Within optB88-vdW on rev-vdW-DF2 geometries, an ordered monolayer of the phosphonic acid C11H25O3P (R-PO(OH)2 → RPO3H* + ½ H2, R = undecyl) on clean Cu(111) (coverage 4.55 molecules nm⁻², 1 per surface cell) (remark: not checked against measurements; noisy by about 0.05 eV) is found to have a work function of the uncoated surface of 5.06 eV.